[RPBE//rev-vdW-DF2] c-[C(CHCH₂)CHCHCHCHCH]* + O* → c-[C(CHCH)CHCHCHCHCH]* + OH* on Ru(101̄1): E_a relative to separately adsorbed reactants = 1.50 eV
[rev-vdW-DF2] conversion of adsorbed MoO₂Cl₂ and adsorbed hydrogen into adsorbed MoO₂Cl and adsorbed HCl on Mo(321) (remark: this method missed its lab check; probably too high; only an estimate, as no saddle converged): E_a relative to separately adsorbed reactants = 2.62 eV